r2SCAN+rVV10 predicts that a (001)-oriented orthorhombic Th$_5$Ge$_4$Se surface [Immm, orthorhombic] has a WF of 2.72 eV. r²SCAN predicts that a (211)-oriented orthorhombic ZrPdGa$_2$ surface [Pnma, orthorhombic] has a WF of 4.34 eV. r²SCAN predicts that the (100) surface of LiCoN [Pmma] has a WF of 4.43 eV. r²SCAN gives a (10$\bar{1}$1)-oriented hexagonal close-packed Tc surface a WF of 4.71 eV. Experimentally, Tc (P63/mmc) has a work function of 4.58 eV (polycrystal).